Computed values

MACE-MPA-0 (machine-learned potential) gives hexagonal Nb4ZrC3 [#194] a lowest optical phonon at the zone centre (negative if imaginary) of 19.36 cm⁻¹.
vdW-DF2 gives MnCoF6 [R-3] (remark: not the ground state) an elastic constant C44 of 49.02 GPa, a largest spin moment on one atom of 2.779 μB, a Poisson's ratio (Hill average) of 0.155, a longitudinal speed of sound in a polycrystal of 4.530 km/s, a transverse speed of sound in a polycrystal of 2.895 km/s and an elastic Debye temperature of 408.9 K.